Computed values

formula  space group  system  functional  result
Ba6Ge5N2  Pmmn  -  r2SCAN  density 5.27 g/cm³; energy above competing phases -3 meV/atom; cohesive energy 3.91 eV/atom; states at Fermi level 0.19 per eV per atom
AuO₃V  Pbcm  -  r2SCAN  density 6.01 g/cm³; energy above competing phases 75 meV/atom; cohesive energy 5.01 eV/atom
BiO₆Re₂  C2/c  -  r2SCAN  density 10.26 g/cm³; energy above competing phases -12 meV/atom; cohesive energy 5.44 eV/atom; states at Fermi level 0.25 per eV per atom
CuHfNaSe₃  Pnma  -  r2SCAN  density 6.24 g/cm³; energy above competing phases -20 meV/atom; cohesive energy 4.38 eV/atom
As₃SbSc₄  Pmm2  ISPIN = 1  r2SCAN+rVV10  density 4.97 g/cm³; cohesive energy 4.77 eV/atom; states at Fermi level 0.27 per eV per atom
CoRe₃Si₄  R3  -  r2SCAN  density 11.67 g/cm³; energy above competing phases 61 meV/atom; cohesive energy 6.07 eV/atom; states at Fermi level 0.44 per eV per atom
Lu₂O₉W₂  Cmc2₁  -  r2SCAN  density 8.70 g/cm³; energy above competing phases 57 meV/atom; cohesive energy 6.79 eV/atom
Bi₂Nb₂O  I4/mmm  -  r2SCAN+rVV10  density 8.75 g/cm³; energy above competing phases 181 meV/atom; cohesive energy 5.05 eV/atom; states at Fermi level 0.49 per eV per atom